Computed values

Task: estimate the DFT-LDA result for the (110) surface of MnCu3Al4 (space group P4/mmm) (10.3 Å film).
Answer: spin polarisation near the Fermi level -9.60 % and largest spin moment on one atom 3.693 μB